Calculated properties

With r2SCAN+rVV10//rev-vdW-DF2, we obtain for MoBr2* dissociation into MoBr* and Br* on the Si-terminated (112) surface of tetragonal MoSi2 with 12.1 preadsorbed O atoms per nm² (periodic surface cell of 1.24 square nanometres) (remark: the same calculation in rev-vdW-DF2 missed its lab check on clean surfaces' barriers; the surface itself rearranges; the layer rearranges into a higher form than its reference, and a lower one may exist; the layer has a lower arrangement that the search missed; the saddle has no imaginary mode on a rigid slab; may include a further rebuilding of the surface; the products may have a lower form, or attract) a reverse activation barrier from the separately adsorbed products of 0.96 eV.
With LAK on r2SCAN geometries, we obtain for an O atom (neighbours Ga at 1.85 Å (which has 4 O), Zn at 1.89 Å (4 O), In at 2.05 Å (5 O); 3.82 Å from the defect) at an O vacancy (charge +2; the missing O was bonded to 1 In and 2 Ga; nearest metals Ga at 1.7 Å, Ga at 2.1 Å, In at 2.8 Å, Zn at 3.0 Å and Ga at 3.4 Å) in amorphous oxide with a metal composition of In:Ga:Zn = 1:4:1 (remark: such values missed their lab check; a learned potential made the glass) a ¹⁷O NMR quadrupolar coupling parameter C_Q of 4.82 MHz and an asymmetry parameter of the nuclear quadrupole interaction of 0.28.
Calculations on F-doped amorphous In-Ga-O (one F_O, In:Ga = 2:1) (at an O site with original In–O bond lengths of 2.08, 2.14, 2.15 and 2.40 Å) with HSE06 (relaxed in HSE06) (remark: a learned potential made the glass; not checked against measurements; one site in one model) yield a transition level (1+/1-) below E_c of -1.44 eV.
With r2SCAN+rVV10, we obtain for the reaction O-H* + Si(OEt)4 → O-Si(OEt)3* + EtOH (first ligand exchange) on hydroxylated α-Al2O3(0001) with 15.3 bridging OH/nm² (1.37 nm² simulation cell) (remark: not checked against measurements) a ΔE_ads before reaction (negative if bound) of -1.07 eV, an overall reaction energy, from separated reactants to separated products of -0.67 eV, a reaction energy from separated reactants to separated products, best site found of -0.84 eV, a reaction energy ΔE, separated reactants → adsorbed products (before desorption) of -1.54 eV and an energy required to desorb the gaseous product of 0.87 eV.
With DFT (r2SCAN), we obtain for a Ga atom (bonded to 5 O; 2.54 Å from the defect) at interstitial H (charge +1; as a hydroxyl; nearest metals Ga at 2.5 Å, Ga at 2.5 Å, Zn at 2.6 Å, Zn at 2.9 Å and Ga at 3.1 Å) in a-GaZnO (Ga:Zn = 5:1) (remark: such values missed their lab check; a learned potential made the glass) a ⁷¹Ga QCC (C_Q) of 9.7 MHz and an asymmetry parameter of the nuclear quadrupole interaction of 0.46.
With DD-PBE0 on HSE06 geometries, we obtain for a nearest-neighbor B_Si–B_Si pair in low quartz (SiO2) (charge -1, spin 1/2, about C1 symmetry, nucleus: Si with 4 O at 1.60 to 1.63 Å, 3.81 Å from the atom with the most spin) (remark: the isotropic part lacks core polarization) a ²⁹Si Fermi contact term of -1.76 MHz and an axial spin-dipolar term b of the ²⁹Si A-tensor (A∥ = a_iso + 2b) of -0.50 MHz.
Calculations on Ir3Y2Ge5 (space group Ibam) (r²SCAN meta-GGA geometry, axes labelled b, a, c from longest to shortest) with r2SCAN + spin-orbit coupling yield an average carrier speed at the Fermi level of 3.29 ×10⁵ m/s.
With B2GP-PLYP-D3(BJ)//ωB97X-D3(BJ), we obtain for gaseous Ni(OAc) (name: (acetato)nickel) (remark: not checked against measurements; the double hybrid and the other functionals disagree; an electronic state is unsure) an electron affinity at the fixed neutral geometry of -0.13 eV.